Simulation summary

r2SCAN+rVV10 on rev-vdW-DF2 geometries gives an ordered monolayer of the phosphonic acid C4H11O3P (R-PO(OH)2 → RPO3H* + ½ H2, R = butyl) on bare Ru(0001) surface (4.54 molecules per nm², 2 per cell) (remark: this kind of calculation missed its lab check; such changes were mostly too negative) a ΔΦ of -2.69 eV.

r2SCAN+rVV10 on rev-vdW-DF2 geometries gives an ordered monolayer of the phosphonic acid C6H7O3P (R-PO(OH)2 → RPO3* + H2, R = phenyl) on bare Mo(110) surface (4.09 molecules per nm², 2 per cell) (remark: this kind of calculation missed its lab check; such changes were mostly too negative) a ΔΦ of -1.70 eV.